Simulation summary

crystal	symmetry	method	formation enthalpy [eV per atom]
Zn2GeSiAs4	I-42m, No. 121	r2SCAN	-0.2